Simulation summary

RPBE + Boltzmann transport gives SnCu3 in No. 194 (remark: the same calculation in r2SCAN missed its lab check) a phonon-limited resistivity at 673 K (along a) of 20.8 μΩ cm, a phonon-limited resistivity at 673 K (along c) of 17.8 μΩ cm and a phonon-limited resistivity at 673 K (averaged over directions) of 19.7 μΩ cm.
PBEsol ΔSCF on r2SCAN+rVV10 geometries predicts that a Cl atom (bonded to B) of intact adsorbed BCl3 on clean (110) surface of RuAl (coverage = 1.00/nm2) (remark: its lab check passed, but had no case like this; at best metastable, as a reacted form is lower; a charge-transfer final state, so the main line may lie higher) has a core-level Cl 2p3/2 binding energy (from the Fermi level, calibrated to one measured line) of 200.62 eV.
PBE0-D3(BJ)/SMD//B3LYP-D4 predicts that the aqueous reaction HF + H14F2Si10 (SMILES F[Si]1(F)[SiH]2[SiH2][SiH]3[SiH2][SiH]([SiH2]2)[SiH2][SiH]1[SiH2]3) → H15F3Si10 (SMILES F[Si](F)(F)[SiH]1[SiH2][SiH]2[SiH2][SiH2][SiH2][SiH]([SiH2]2)[SiH2]1) (undissociated molecules at 1 mol/L in pure water, no explicit solvent) (remark: checked against only a few measurements; the continuum hydrates HF too weakly) has a Gibbs energy of reaction at 25 °C of -89.3 kJ/mol.
RPBE ΔSCF on r2SCAN+rVV10 geometries predicts that an I atom (bonded to 3 Ru of the surface; one of 2 alike) of reacted SiH2I2 (split into Si (on Ru), 2 × H (on Ru) and 2 × I (on Ru)) on bare Ru(0001) (coverage 0.99 per nm²) (remark: its lab check passed, but had no case like this; other products may be lower) has a core-level I 3d5/2 binding energy (from the Fermi level, calibrated to one measured line) of 619.96 eV.
PBEsol on r2SCAN+rVV10 geometries predicts that a SrTiO3/CaHfO3 superlattice (perovskite structure, (111) orientation) (1 and 1 cation planes in turn, stress-free, space group Pc, pseudocubic axes a ≤ b ≤ c) (remark: this method missed its lab check) has an optical permittivity along a of 5.22, an optical permittivity along b of 5.24 and an optical permittivity along c of 5.24.
hybrid DFT (HSE06) gives Li on Ga's site in wurtzite GaN in P63mc (charge 0, spin 1, about Cs symmetry, nucleus: N with 3 Ga at 1.89 to 1.91 Å and 1 Li at 1.91 Å, 3.4 Å from the atom with the most spin, mean of 2 alike) a net p spin on the atom (in its PAW sphere) of 0.043 electrons.
DFT-PBEsol gives wurtzite AlN alloyed with Sc at 16.7% of the cation sites ((0001) film, -2% biaxial strain, one Al40Sc8N48 SQS) (remark: the same calculation in r2SCAN+rVV10 missed its lab check) an electromechanical coupling kt² of 7.0 %.
RPBE gives interstitial N at the Σ5 (310)[001] symmetric tilt grain boundary in CsCl-type RhAl (one solute atom per 0.84 nm²) (remark: not checked against measurements) a Rice-Wang change in the work of separation per solute atom (negative if embrittling) (solute at its most stable site on either fracture surface) of -0.46 eV.